{"formula": "cubic NbRu2Zn", "sg": "Fm-3m, cubic", "xc": "PBEsol+DMFT", "theoretical band gap [eV]": 0.00}